transition-state theory on rev-vdW-DF2//r²SCAN+rVV10 gives the reaction [C6H6N]* + MoCl5 → Cl* + [C6H6N]MoCl4 at a full inhibitor layer of aniline (bound by aniline → C6H6N* + H*; 4.5 per nm²) on bare C54 TiSi2(001) surface (supercell area 1.57 nm², p_gas = 10 Pa) (remark: not checked against measurements; from a constrained structure, not a true saddle; the slab has a lower form; with estimated vibrations) a log10 k_r (reverse reaction, k_r in s⁻¹) at 400 °C of 11.8 and a log10 γ (γ = reaction probability per collision) at 400 °C of -15.0. transition-state theory on rev-vdW-DF2//r²SCAN+rVV10 gives the reaction RuO4 → RuO3* + O* at a full inhibitor layer of 1,3-dimethylimidazol-2-ylidene (bound by IMe → C5H7N2* + ½ H2; 3.4 per nm²) on TiN(100) (clean surface) (supercell area 1.78 nm², p_gas = 10 Pa) (remark: not checked against measurements; from a constrained structure, not a true saddle; its electronic state is in doubt; other bonds change too; with estimated vibrations) a log10 k_r (reverse reaction, k_r in s⁻¹) at 250 °C of 6.6 and a log10 γ (γ = reaction probability per collision) at 250 °C of 0.0. transition-state theory on optB88-vdW//r²SCAN+rVV10 predicts that the reaction Hf(NMe2)4 → C8H23HfN4* + H* (by C-H scission; Hf(NMe2)4 = tetrakis(dimethylamido)hafnium) at a full inhibitor layer of acetic acid (bound by AcOH → C2H3O2* + ½ H2; 7.6 per nm²) on Ru(0001) (clean surface) (supercell area 1.57 nm², p_gas = 10 Pa) (remark: not checked against measurements; a higher saddle may lie on the way; a product has no bond to the surface, and might desorb; the inhibitors move aside, over an unknown barrier; with estimated vibrations) has a log10 k_r (reverse reaction, k_r in s⁻¹) at 250 °C of 0.5. transition-state theory on optB88-vdW//r²SCAN+rVV10 predicts that the reaction MoO2(acac)2 → C10H13MoO6* + H* (by C-H scission; MoO2(acac)2 = bis(acetylacetonato)dioxomolybdenum) on W(110) (clean surface) (supercell area 1.48 nm², p_gas = 10 Pa) (remark: r2SCAN+rVV10 missed its lab check on sticking probabilities; other bonds change too) has a log10 k_r (reverse reaction, k_r in s⁻¹) at 250 °C of 4.0 and a log10 γ (γ = reaction probability per collision) at 250 °C of 0.0. transition-state theory on HSE06-D3(BJ)//r²SCAN+rVV10 gives the reaction O-H* + Hf(MeCp)2Me(OMe) → O-Hf(MeCp)2(OMe)* + CH4 (Hf(MeCp)2Me(OMe) = methoxo(methyl)bis(methylcyclopentadienyl)hafnium) at a full inhibitor layer of butylphosphonic acid (bound by BuPO3H2 + OH* → PC4H10O3* + H2O; 3.3 per nm²), less one molecule per cell, on OH-terminated amorphous HfO2 (6.7 OH nm⁻²) (supercell area 1.19 nm², p_gas = 10 Pa) (remark: not checked against measurements; a product has no bond to the surface, and might desorb; a surface atom is drawn up, over an unknown barrier; an unconfirmed saddle; one patch of a glass that a learned potential made; with estimated vibrations) a log10 k_r (reverse reaction, k_r in s⁻¹) at 250 °C of 1.2. transition-state theory on optB88-vdW//r²SCAN+rVV10 predicts that the reaction Mo(CO)6 → Mo(CO)5* + CO* at a full inhibitor layer of (dimethylamino)trimethylsilane (bound by SiMe3(NMe2) → SiC5H14N* + ½ H2; 2.0 per nm²), less one molecule per cell, on Mo(110) (clean surface) (supercell area 1.54 nm², p_gas = 10 Pa) (remark: not checked against measurements; from a constrained structure, not a true saddle; with estimated vibrations) has a log10 k_r (reverse reaction, k_r in s⁻¹) at 250 °C of 10.6 and a log10(forward TOF / s⁻¹) at 250 °C, without the back reaction of 4.2. transition-state theory on r²SCAN+rVV10 gives the reaction OH* + triazole → C2H2N3* + H2O (triazole = 1,2,4-triazole) on amorphous Al2O3 with 7.2 OH per nm² (1.11 nm² cell, gas at 10 Pa) (remark: this method missed its lab check on sticking probabilities; a lower path may exist; one patch of a glass that a learned potential made; other bonds change too; the slab has a lower form) a log10 k_r (reverse reaction, k_r in s⁻¹) at 250 °C of 11.5 and a log10 γ (γ = reaction probability per collision) at 250 °C of -2.7. transition-state theory on rev-vdW-DF2//r²SCAN+rVV10 gives the reaction O-H* + Hf(NEtMe)4 → O-Hf(NEtMe)3* + HNEtMe (Hf(NEtMe)4 = tetrakis(ethylmethylamido)hafnium) at a full inhibitor layer of trimethoxy(propyl)silane (bound by Si(nPr)(OMe)3 + H* → SiC5H13O2* + CH4O; 2.8 per nm²), less one molecule per cell, on OH-terminated amorphous SiO2 (4.1 OH nm⁻²) (supercell area 1.45 nm², p_gas = 10 Pa) (remark: not checked against measurements; from a constrained structure, not a true saddle; one patch of a glass that a learned potential made; the slab has a lower form; with estimated vibrations) a log10 k_r (reverse reaction, k_r in s⁻¹) at 250 °C of 7.9 and a log10 γ (γ = reaction probability per collision) at 250 °C of -5.5. transition-state theory on r²SCAN+rVV10 predicts that the reaction N-H* + MoOF4 → N-MoOF3* + HF on non-crystalline Si3N4 with 4.3 surface NH2 and 4.3 surface NH per square nanometer (supercell area 1.16 nm², p_gas = 10 Pa) (remark: this method missed its lab check on sticking probabilities; its edge-sharing tetrahedra may be unusually reactive; one patch of a glass that a learned potential made; the slab has a lower form; with estimated vibrations) has a log10 k_r (reverse reaction, k_r in s⁻¹) at 250 °C of 10.3 and a log10 γ (γ = reaction probability per collision) at 250 °C of 0.0. transition-state theory on ωB97M-V//r²SCAN+rVV10 predicts that the reaction Mo(NtBu)2(NMe2)* + H2 → MoH(NtBu)2* + HNMe2 on AlN(0001), with NH2 on three in four of the top Al atoms and NH3 on the rest, carrying the product of N-H* + Mo(NtBu)2(NMe2)2 → N-Mo(NtBu)2(NMe2)* + HNMe2 (supercell area 1.00 nm², p_gas = 10 Pa) (remark: not checked against measurements; the polar slab has an unscreened field; the precursor's own reaction is doubtful; the reference surface relaxed to a lower form) has a log10 k_r (reverse reaction, k_r in s⁻¹) at 250 °C of -3.3, an Arrhenius activation energy for desorption of the gaseous product at 250 °C of 0.42 eV, a base-10 logarithm of the product desorption rate constant in s⁻¹ at 250 °C of 11.9 and a log10 γ (γ = reaction probability per collision) at 250 °C of -20.1. transition-state theory on optB88-vdW//r²SCAN+rVV10 gives the reaction O-H* + Ru(tmm)(CO)3 → O-Ru(CO)3(tmm·H)* (Ru(tmm)(CO)3 = tricarbonyl(trimethylenemethane)ruthenium) at a full inhibitor layer of (dimethylamino)trimethylsilane (bound by SiMe3(NMe2) + H* → SiC3H9* + C2H7N; 2.7 per nm²), less one molecule per cell, on amorphous MoO3, OH coverage 4.1 nm⁻² (native MoOx model) (supercell area 1.46 nm², p_gas = 10 Pa) (remark: not checked against measurements; from a constrained structure, not a true saddle; one patch of a glass that a learned potential made; with estimated vibrations) a log10 k_r (reverse reaction, k_r in s⁻¹) at 250 °C of 5.9. transition-state theory on r²SCAN+rVV10 predicts that the reaction MoCl5 → MoCl4* + Cl* (with one of the surface's O pulled off it and onto the Mo) on OH-terminated amorphous TiO2 (4.1 OH nm⁻²) (supercell area 1.46 nm², p_gas = 10 Pa) (remark: this method missed its lab check on sticking probabilities; a higher saddle may lie on the way; one patch of a glass that a learned potential made; other bonds change too) has a log10 k_r (reverse reaction, k_r in s⁻¹) at 250 °C of 6.0. transition-state theory on HSE06-D3(BJ)//r²SCAN+rVV10 predicts that the reaction O-H* + Si(nPr)(OMe)3 → O-Si(nPr)(OMe)2* + MeOH (Si(nPr)(OMe)3 = trimethoxy(propyl)silane) on monoclinic ZrO2(-111), hydroxylated (4.5 bridging OH per nm²) (supercell area 1.33 nm², p_gas = 10 Pa) (remark: r2SCAN+rVV10 missed its lab check on sticking probabilities) has a log10 k_r (reverse reaction, k_r in s⁻¹) at 250 °C of 7.9 and a log10 γ (γ = reaction probability per collision) at 250 °C of 0.0. transition-state theory on HSE06-D3(BJ)//r²SCAN+rVV10 predicts that the reaction O-H* + Hf(NMe2)4 → O-Hf(NMe2)3* + HNMe2 (Hf(NMe2)4 = tetrakis(dimethylamido)hafnium) at a full inhibitor layer of acetic acid (bound by AcOH + OH* → C2H3O2* + H2O; 3.9 per nm²), less one molecule per cell, on OH-terminated amorphous Ta2O5 (4.7 OH nm⁻²) (supercell area 1.27 nm², p_gas = 10 Pa) (remark: not checked against measurements; from a constrained structure, not a true saddle; one patch of a glass that a learned potential made; the slab has a lower form; with estimated vibrations) has a log10 k_r (reverse reaction, k_r in s⁻¹) at 250 °C of 6.7 and a log10 γ (γ = reaction probability per collision) at 250 °C of 0.0. transition-state theory on optB88-vdW//r²SCAN+rVV10 predicts that the reaction Si-H* + Hf(MeCp)2Me2 → Si-Hf(MeCp)2Me* + CH4 (Hf(MeCp)2Me2 = dimethylbis(methylcyclopentadienyl)hafnium) on Si(100) (2×1) reconstructed surface with every dimer atom capped by one H (supercell area 1.18 nm², p_gas = 10 Pa) (remark: r2SCAN+rVV10 missed its lab check on sticking probabilities) has a log10 k_r (reverse reaction, k_r in s⁻¹) at 250 °C of -6.5 and a log10 γ (γ = reaction probability per collision) at 250 °C of -9.3.